1. F6 Hg2 Mg2 O1 (space group #227): r²SCAN ρ 7.03 g/cm3, decomposition energy (negative if stable) -38 meV/atom, cohesive energy Ec 3.79 eV atom⁻¹
2. Ba1 Ge1 O6 Te1 (space group #149): r2SCAN+rVV10 ρ 5.51 g/cm3, decomposition energy (negative if stable) -51 meV/atom, cohesive energy Ec 4.90 eV atom⁻¹
3. allochalcoselite (PbCu₆O₂(SeO₃)₂Cl₅): r2SCAN+U ρ 4.54 g/cm3, decomposition energy (negative if stable) -1 meV/atom [experiment: density 4.606 g/cm³ (allochalcoselite, monoclinic, calculated from X-ray cell)]
4. C3 Nb2 Ti1 (space group #12): r2SCAN+rVV10 ρ 6.88 g/cm3, decomposition energy (negative if stable) -4 meV/atom, cohesive energy Ec 7.74 eV atom⁻¹, electronic density of states at the Fermi level N(EF) 0.31 per eV per atom